As measured, CaCuO2 (P4/mmm) has an ordered moment of 0.51 μB (for Cu). When infinite-layer CaCuO2 is calculated with r2SCAN+U, the max. atomic moment is 0.55 μ_B and the spontaneous magnetization is 0.00 T.
When the (11-20) facet of MgCu2Sn intermetallic (No. 194) is calculated with DFT-r2SCAN, the work function φ is 4.19 eV.